First-principles data

With hybrid DFT (HSE06), we obtain for Be2GeSiAs3P in P1 an energy of mixing ΔE_mix (reference states: Be₂GeSiP₄ and Be₂GeSiAs₄, both in space group I4̄) of 3.993 meV per atom.